Computed values

Task: estimate the r²SCAN+rVV10 result for NaGaTe2 (space group C2/c).
Answer: volume 31.1 Å³ per atom

Task: estimate the r²SCAN+rVV10 result for AgAl5S8 (space group F-43m, cubic).
Answer: volume 18.4 Å³ per atom

Q: What does HSEsol give for Tl9GaTi3O12 (space group P1, triclinic)?
A: The volume is 18.8 Å³ per atom.

Q: What does r2SCAN give for TbP5O14 (space group P21/c, monoclinic)?
A: The volume is 12.5 Å³ per atom.

Q: What does HSE06 give for Ni5Ta4O15 (space group P-3, trigonal)?
A: The volume is 10.7 Å³ per atom.

Task: estimate the r²SCAN+rVV10 result for CsRhPdSb2 (space group I-4m2, tetragonal).
Answer: volume 28.6 Å³ per atom

Task: estimate the r²SCAN+rVV10 result for CdGaSbTe (space group R3m, rhombohedral).
Answer: volume 31.3 Å³ per atom

Task: estimate the r2SCAN result for Mn5Ge3 (space group P63/mcm, hexagonal).
Answer: volume 14.0 Å³ per atom

Q: What does r²SCAN+U give for CrTaO4 (space group Cmmm, orthorhombic)?
A: The volume is 10.9 Å³ per atom.

Task: estimate the r2SCAN result for In2AlN3 (space group Cmc21).
Answer: volume 13.6 Å³ per atom

Task: estimate the r2SCAN result for BaSr3Be4F16 (space group Pm, monoclinic).
Answer: volume 12.5 Å³ per atom

Q: What does r2SCAN give for Pt15MoS16 (space group C2/m, monoclinic)?
A: The volume is 17.4 Å³ per atom.

Task: estimate the HSE06 result for BeGa2SiAs4 (space group I-4, tetragonal).
Answer: volume 20.8 Å³ per atom

Q: What does r2SCAN give for LaRhGe (space group P4/nmm, tetragonal) (spin polarisation off)?
A: The volume is 22.0 Å³ per atom.

Task: estimate the r2SCAN result for Th3Co (space group Pnma, orthorhombic).
Answer: volume 27.0 Å³ per atom

Task: estimate the r2SCAN result for LuV6S8 (space group P2/m, monoclinic).
Answer: volume 17.4 Å³ per atom